First-principles data

Compound, Space group, System, Method, Remark, Result
La2BiSbO8, No. 5, -, TM, doubtful: it includes the strain energy of another functional's geometry, mixing enthalpy with respect to C2/c LaBiO4 and C2/c LaSbO4 7.012 meV per atom
Ca5ZnO6, C2/m, -, r²SCAN+D3(BJ), -, formation energy -2.97 eV atom⁻¹
La3Pd2NiSn3(10-10) slab, No. 189, d_slab = 13.1 Å, PBEsol, -, workfunction 2.81 eV
BaIr2GaSn(100) slab, No. 129, d_slab = 6.6 Å, r²SCAN+SOC, doubtful: it includes the strain energy of another functional's geometry, surface energy σ 1.01 J/m2
Pt5Ni4, C2/m, -, PBEsol, -, atomic volume 13.1 Å3/atom
YZr2Zn9, No. 12, "Ta_Zr center, 1 in every 6 substituted", r2SCAN, -, mean density of states in a window of roughly ±0.4 eV centred on EF 0.599 states/eV per atom
BaLa3, No. 166, -, PET-OMAD-S (machine-learned potential), -, formation energy 0.11 eV atom⁻¹
Nb2RuSi2, C2/m, "neutral H interstitial, 30-atom cell", HSE06, -, calculated energy gap between occupied and unoccupied states 0.000 eV